Computed values

| Compound | Symmetry | Case | Method | Remark | Result |
|---|---|---|---|---|---|
| bare a-InGaZnO4 surface | - | Zn atom (bonded to 2 Cl, and to 2 O of the surface) of intact adsorbed ZnCl2, areal coverage of 0.86 per square nanometer | r2SCAN+rVV10 | one small patch, and a learned potential made the glass | shortest Zn–Cl bond 2.24 angstrom; largest bonded Zn–Cl distance 2.38 angstrom; shortest Zn–O bond length to the surface 1.91 angstrom; longest adsorbate–surface Zn–O bond 2.07 angstrom; height along the surface normal, measured from the adsorbate-free slab's topmost heavy atom 0.0 angstrom |
| Si substituting for C close to the interface between SiO2 and 4H-SiC(11-20) | - | in 4H-SiC, d = 3.7 Å from interface 2, site CN = 4 (Si) | HSE06 | one site in one model; shallow levels aren't counted; includes a wider rearrangement of the stack; its depth differs with its charge | stable charge state in the p-type limit (EF at the top of the 4H-SiC valence band) 4 e; stable charge state for EF at the 4H-SiC conduction band minimum 0.00 e |
| gas-phase fragmentation of the ScI2(OH)⁻ anion to I⁻ and neutral ScI(OH) | - | - | ωB97M-V//ωB97X-D3(BJ) | not checked against measurements | dissociation energy (T = 0 K) 2.35 eV |
| gas-phase reaction RuI4 → RuI3 + I | - | - | a collision-limit estimate on CCSD(T)//PBE0-D3(BJ) | not checked against measurements; the program warned about an electronic state | upper bound on log10(k∞/s⁻¹) at 200 °C -2.2; upper bound on log10(k∞/s⁻¹) at 300 °C 1.4; upper bound on log10(k∞/s⁻¹) at 400 °C 4.0 |
| CpAl(N(CH3)2)(ads) → Al(N(CH3)2)(ads) + Cp(ads) on the Al/Rh-terminated (110) surface of RhAl | - | - | harmonic transition-state theory on optB88-vdW//rev-vdW-DF2 | the same calculation in rev-vdW-DF2 missed its lab check on barriers; no saddle, and the path may rise further | log10(k1/s⁻¹), forward step, T = 200 °C 10.3; log10(k1/s⁻¹), forward step, T = 300 °C 10.6; log10(k1/s⁻¹), forward step, T = 400 °C 10.9; log10 of the reverse rate coefficient in s⁻¹ per surface site at 300 °C, for unit coverages of the reacting species 9.7 |
| dissociative electron attachment to gas-phase GeH2(NH3) producing GeH2⁻ and NH3 | - | - | r2SCAN-D4//ωB97X-D3(BJ) | not checked against measurements | 0 K thermochemical threshold energy -0.27 eV |
| gas-phase reaction Ru(C6H6)(chd) → Ru(chd) + C6H6 | - | chd: 1,3-cyclohexadiene | PBE0-D3(BJ) | not checked against measurements | bond dissociation energy at 298 K (as an enthalpy) 298.7 kJ mol⁻¹; reaction entropy ΔSr (298 K, 1 bar) 175 J/(mol K) |
| amorphous In-Ga-Zn oxide (In:Ga:Zn = 2:1:1) | - | O atom (bonded to 2 Ga and 1 Zn; 3.44 Å from the defect) at interstitial H (charge +1; as a hydroxyl; nearest metals Zn at 2.3 Å, Zn at 2.3 Å, In at 2.6 Å, Ga at 2.8 Å and In at 3.0 Å) | LAK on r2SCAN geometries | such values missed their lab check; a learned potential made the glass | nuclear quadrupole coupling constant C_Q of ¹⁷O 4.01 MHz |
| Fe(CO)⁺ formation from gas-phase FeBr(CO) (e⁻ + FeBr(CO) → Fe(CO)⁺ + Br + 2e⁻) | - | - | B2GP-PLYP-D3(BJ)//ωB97X-D3(BJ) | not checked against measurements | 0 K thermochemical threshold energy 10.98 eV |
| silicon at the coincidence-lattice interface between the (110) face of Mo and the (001) face of TiN | - | one solute atom per 0.84 nm², with TiN strained -1.9% and -4.1% to fit a 12:10 surface-cell match at 26.2° rotation | RPBE | the same calculation in r2SCAN missed its lab check; an idealized interface, with no sites tried inside the TiN; the fracture surfaces are metastable | solute-induced change in the work of separation per solute atom in the Rice-Wang model, solute on the Mo side after fracture (negative = embrittling) -0.82 eV |
| the gas-phase oxidative addition Ir(acac)(cod) + H2 → IrH2(acac)(cod) | - | acac: acetylacetonate, cod: 1,5-cyclooctadiene | transition-state theory with Eckart tunneling on PW6B95-D3(BJ)//ωB97X-D3(BJ) | the same calculation in ωB97M-V missed its lab check on rates; may be far slower at low pressure | log10 k at 100 °C (high-pressure limit, k in cm³ molecule⁻¹ s⁻¹) -21.5; log10 k at 200 °C (high-pressure limit, k in cm³ molecule⁻¹ s⁻¹) -19.5; log10 k at 300 °C (high-pressure limit, k in cm³ molecule⁻¹ s⁻¹) -18.2; log10 k at 400 °C (high-pressure limit, k in cm³ molecule⁻¹ s⁻¹) -17.3 |
| a-SiO2 with a surface OH coverage of 4.1 per nm² | - | GaCl3 adsorbed, 1.45 nm² of surface per supercell | r2SCAN+rVV10 | not checked against measurements; one patch of a glass that a learned potential made; the slab has a lower form | non-dissociative adsorption energy (negative if bound) -1.38 eV |
| the gas-phase dissociation Nb(O)H3 → Nb(O)H2 + H | - | - | r2SCAN-D4//ωB97X-D3(BJ) | not checked against measurements | bond dissociation energy D_0 2.88 eV |
| bare C54-TiSi2(001) | - | reaction HfCl4 → HfCl3* + Cl* at a full inhibitor layer of acetic acid (bound by AcOH → C2H3O2* + H*; 3.2 per nm²), 1.57 nm² cell | rev-vdW-DF2//r2SCAN+rVV10 | not checked against measurements; from a constrained structure, not a true saddle; the slab has a lower form | transition-state energy relative to the separated reactants -0.97 eV; activation energy from the adsorbed state 0.47 eV; change in transition-state energy due to the inhibitor (inhibited − uninhibited, most favorable site on each) 2.25 eV |
| Co–La pair (neutral atoms, isolated) | - | lowest electronic state found, head-on collision, vs. center-of-mass energy | scalar-relativistic PBE0 | not checked against measurements | classical turning point at 1000 eV 0.628 angstrom; classical turning point at 3000 eV 0.4518 angstrom |
| amorphous HfO2 with 6.7 OH per nm² | - | reaction MoO2Cl2 → MoO2Cl* + Cl* at a full inhibitor layer of trimethoxy(propyl)silane (bound by Si(nPr)(OMe)3 + H* → SiC5H13O2* + CH4O; 2.5 per nm²), less one molecule per cell,, 1.19 nm² cell, gas at 10 Pa | transition-state theory on rev-vdW-DF2//r2SCAN+rVV10 | not checked against measurements; from a constrained structure, not a true saddle; one patch of a glass that a learned potential made; the product can fall back, so it assumes a further step that takes 1 s; with estimated vibrations | log10(r_net / s⁻¹) per site at 250 °C, competing reactions neglected -3.3; log10(r_net / s⁻¹) per site at 400 °C, competing reactions neglected -5.6; log10(r_net / s⁻¹) per site at 550 °C, competing reactions neglected -7.1 |
| O–Ca pair (neutral atoms, isolated) | - | vs. Ecm, classical scattering on the repulsive part of V(r), lowest state found | scalar-relativistic LDA | not checked against measurements | momentum-transfer cross section at 100 eV 2.02 Å²; momentum-transfer cross section at 300 eV 1.21 Å²; momentum-transfer cross section at 1000 eV 0.556 Å²; momentum-transfer cross section at 3000 eV 0.222 Å² |
| P–Fe pair (neutral atoms, isolated) | - | vs. Ecm, classical scattering on the repulsive part of V(r), lowest state found | scalar-relativistic PBE0 | not checked against measurements | momentum-transfer cross section at 100 eV 2.89 Å²; momentum-transfer cross section at 300 eV 1.76 Å²; momentum-transfer cross section at 1000 eV 0.874 Å²; momentum-transfer cross section at 3000 eV 0.402 Å² |
| gaseous SrMe | - | name: methylstrontium | binary-encounter-Bethe (BEB) theory on Hartree-Fock orbitals with an ωB97M-V threshold | not checked against measurements | total ionisation cross section σ_ion for 50 eV electrons 9.71 Å²; total ionisation cross section σ_ion for 70 eV electrons 9.05 Å²; total ionisation cross section σ_ion for 100 eV electrons 7.98 Å²; total ionisation cross section σ_ion for 200 eV electrons 5.57 Å²; total ionisation cross section σ_ion for 500 eV electrons 2.98 Å²; total ionisation cross section σ_ion for 1000 eV electrons 1.74 Å² |
| β-Si3N4(0001) functionalized with NH2 at 6.0/nm² and NH at 6.0/nm² | - | band of the umbrella of CH3 bonded to N (mixed with the antisymmetric deformation of CH3 bonded to Si; 2 modes per cell) at the reacting site after the step N-H* + SiMe2(NMe2)2 → N-SiMe2(NMe2)* + HNMe2, computational cell 1.5 nm² in area | PBEsol | such values missed their lab check in r2SCAN+rVV10; the product may have lower forms | intensity-weighted centroid of the harmonic frequencies 1383 cm-1 |
| monoclinic ZrO2 | P21/c | vacancy of O next to a vacancy of Zr, charge -1, spin 1/2, on the O site with 3 Zr at a mean 2.09 Å, about C1 symmetry, nucleus: Zr with 7 O at 2.02 to 2.29 Å, 2.15 Å from the atom with the most spin | PBEsol on HSE06 geometries | this charge is never the stable one; the isotropic part is numerically unsure by about 3 MHz; the isotropic part lacks core polarization | ⁹¹Zr isotropic hyperfine coupling constant 11.4 MHz |
| amorphous 1:3:2 indium-gallium-zinc oxide | - | Ga atom (bonded to 5 O; 3.75 Å from the defect) at interstitial H (charge -1; as a hydroxyl; nearest metals Ga at 2.5 Å, Zn at 2.5 Å, Ga at 2.6 Å, In at 3.0 Å and Zn at 3.4 Å) | r2SCAN | not checked against measurements; a learned potential made the glass; metals trap two of the electrons, and in HSE06 such forms are almost never as stable as charge +1; without the cell's charged background, about 0.2 eV higher per unit of positive charge; with the core hole its sign may differ | Ga 1s binding energy shift in the initial-state approximation, relative to the Ga mean in the pristine film -0.20 eV; initial-state Ga 1s core-level binding energy shift relative to the same atom in the defect-free structure -0.06 eV |
| rutile SnO2 | P4_2/mnm | magnesium on the tin site, ground-state structure at each charge state q | HSE06 | not checked against measurements | E_f(strained) − E_f(unstrained) for q = -2 at EF = E_VBM, hydrostatic ΔV/V0 = -1.5% 36 meV; E_f(strained) − E_f(unstrained) for q = -2 at EF = E_VBM, hydrostatic ΔV/V0 = +1.5% -46 meV; E_form(ε_biax = -2%) − E_form(ε_biax = 0), (001) plane, q = -2, EF = EV 95 meV; E_form(ε_biax = +2%) − E_form(ε_biax = 0), (001) plane, q = -2, EF = EV -118 meV; ΔEf (q = -2, EF = E_VBM) at -1% strain under uniaxial stress along [100] 16 meV; ΔEf (q = -2, EF = E_VBM) at +1% strain under uniaxial stress along [100] -8 meV |
| Ta substituting for Co at the Σ11 (113)[1-10] symmetric tilt grain boundary in fluorite CoSi2 | - | 1.07 solute atoms per nm² | r2SCAN | not checked against measurements | segregation energy at the most favorable site relative to the corresponding bulk CoSi2 site, negative if segregating -2.31 eV |
| MoOF* on Mo(321) | - | - | detailed balance with unit sticking on optB88-vdW//rev-vdW-DF2 | the same calculation in rev-vdW-DF2 missed its lab check on binding energies | log10(k_des/s⁻¹) at 200 °C -47.9; log10(k_des/s⁻¹) at 300 °C -36.3; log10(k_des/s⁻¹) at 400 °C -28.2 |
| Re | P6_3/mmc | shear displacement of 1/3[-12-10] across the (10-11) slip plane | RPBE on r2SCAN geometries | not checked against measurements | γ_usf, relaxed parallel as well as perpendicular to the slip plane 1150 mJ/m² |
| clean RuAl(110) surface | - | O atom (bonded to C) of intact adsorbed Co(CO)3(NO), areal coverage of 1.00 per square nanometer | PBEsol ΔSCF on r2SCAN+rVV10 geometries | its lab check passed, but had no case like this; at best metastable, as a reacted form is lower; a charge-transfer final state, so the main line may lie higher | O 1s core-level binding energy relative to EF (calibrated against one experimental peak) 532.50 eV |
| Sn-doped t-HfO2 (P42/nmc) with 3.12% cation substitution and 3.12% of O sites vacant, the vacancies left uncompensated | - | σ = 0, single SQS configuration, Hf31SnO62 | r2SCAN+rVV10 | this method missed its lab check | energy relative to the polar orthorhombic Pca2_1 phase 46.5 meV per formula unit |
| amorphous In-Ga-Zn oxide (In:Ga:Zn = 4:1:1) | - | O atom (bonded to 3 In and 1 Ga at 1.90 to 2.31 Å), defect-free, quenched sample 4 | LAK on r2SCAN geometries | such values missed their lab check; a learned potential made the glass | nuclear quadrupole coupling constant C_Q of ¹⁷O 2.14 MHz |
| CH3NC(CH3)(O)NCH3_ads → Me-amd_ads + O_ads on the (111) face of Ni | - | Me-amd: N,N'-dimethylacetamidinate | RPBE//rev-vdW-DF2 | - | Ea from the adsorbed reactant 0.46 eV |
| bixbyite In2O3 | - | indium vacancy, on In bonded to 6 O at 2.19 Å on average, magnetization 1 μB per cell at charge 0 and 0 μB per cell at charge -1 | HISS | one charge is never the lowest (negative U); such values missed their lab check | relaxation energy in charge state 0, from the equilibrium geometry of charge state -1 1.60 eV; Huang–Rhys S of the final charge state 0 after a vertical transition at the geometry of charge state -1 45; effective phonon energy ħΩ in charge state 0, along the 0/-1 configuration coordinate 33 meV; relaxation energy in charge state -1, from the equilibrium geometry of charge state 0 1.62 eV; Huang–Rhys S of the final charge state -1 after a vertical transition at the geometry of charge state 0 47; effective phonon energy ħΩ in charge state -1, along the 0/-1 configuration coordinate 32 meV |
| cleavage of the TiCl2Br–Br bond in gas-phase TiCl2Br2 | - | - | ωB97M-V//ωB97X-D3(BJ) | not checked against measurements; unsure, as CCSD(T) disagrees | bond dissociation energy D_0 2.84 eV |